DFT results

When the reaction TaCp2* → Ta(Cp)* + (Cp)* on N-terminated ε-TaN(10-11) is calculated with r2SCAN+rVV10//rev-vdW-DF2 (remark: the same calculation in rev-vdW-DF2 missed its lab check; only an estimate, as no saddle converged), the activation barrier from the adsorbed reactant is 1.10 eV.

When the reaction Rh(C2H4)2* → Rh(C2H4)* + C2H4* on Al/Rh-terminated RhAl(110) precovered with 4.0 Al(CH3) per nm² (1.01 nm² cell) is calculated with rev-vdW-DF2 (remark: this method missed its lab check on clean surfaces' barriers; an adsorbed state may be short-lived), the activation barrier from the adsorbed reactant is 0.70 eV.

We ran optB88-vdW//rev-vdW-DF2 on the reaction CH4* → CH3* + H* on Al/Cu-terminated θ-CuAl2(101) (remark: the same calculation in rev-vdW-DF2 missed its lab check) and found that its activation barrier from the adsorbed reactant is 1.69 eV and its energy of the transition state relative to the gas-phase reactant is 1.54 eV.

When the dissociation step SiH3N(CH3)2(a) → N(CH3)2(a) + SiH3(a) on the Si-terminated CoSi2(111) slab with extra Si preadsorbed at an areal density of 16.1 nm⁻² (periodic surface cell of 1.12 square nanometres) is calculated with r2SCAN+rVV10//rev-vdW-DF2 (remark: the same calculation in rev-vdW-DF2 missed its lab check on clean surfaces' barriers), the activation barrier from the adsorbed reactant is 0.43 eV and the energy of the transition state relative to the gas-phase reactant is -0.57 eV.

When the reaction RuF* → Ru* + F* on Ru/Si-terminated CsCl-type RuSi(110) precovered with 14.4 Ru per nm² (0.97 nm² cell) is calculated with RPBE//rev-vdW-DF2 (remark: the surface itself rearranges; the program warned about an electronic state), the activation barrier from the adsorbed reactant is 0.97 eV, the reverse activation barrier from the separately adsorbed products is 0.77 eV and the energy of the transition state less that on the clean surface, both relative to the gas is -1.71 eV.

When the reaction SiH2I2* → SiHI2* + H* on Si-terminated tetragonal WSi2(112) precovered with 4.8 CH3 per nm² (periodic surface cell of 1.24 square nanometres) is calculated with RPBE//rev-vdW-DF2 (remark: the surface itself rearranges; the layer rearranges into a higher form than its reference, and a lower one may exist; the reactant is unbound in this method, so this means little), the activation barrier from the adsorbed reactant is 2.10 eV.

We ran optB88-vdW//rev-vdW-DF2 on the reaction Ni(CH2CHCH2)(Cp)* → Ni(cyclo[CCHCHCHCH])(CH2CHCH2)* + H* on Al/Ni-terminated NiAl(110) precovered with 2.1 CH3CH(CH2)CH3 per nm² (periodic surface cell of 0.94 square nanometres) (remark: the same calculation in rev-vdW-DF2 missed its lab check on clean surfaces' barriers) and found that its activation barrier from the adsorbed reactant is 1.13 eV, its energy of the transition state relative to the gas-phase reactant is 0.25 eV and its energy of the transition state less that on the clean surface, both relative to the gas is 0.05 eV.

When the reaction CH3OH* → CH3* + OH* on Rh(111) precovered with 1.9 (MeCp) per nm² (periodic surface cell of 1.57 square nanometres) is calculated with r2SCAN+rVV10//rev-vdW-DF2 (remark: the same calculation in rev-vdW-DF2 missed its lab check on clean surfaces' barriers; the slab's lower magnetic state isn't used), the activation barrier from the adsorbed reactant is 1.97 eV, the reverse activation barrier from the separately adsorbed products is 2.37 eV and the energy of the transition state relative to the gas-phase reactant is 1.38 eV.